Computed values

Task: estimate the r²SCAN+D3(BJ) result for monoclinic TiZrSeO5 (Pm).
Answer: electronic DOS in a window of about ±0.4 eV centered on the Fermi energy 0.236 states/eV per atom, spin polarization P close to the Fermi level 29.93 % and largest local spin magnetic moment μ_spin 0.074 Bohr magnetons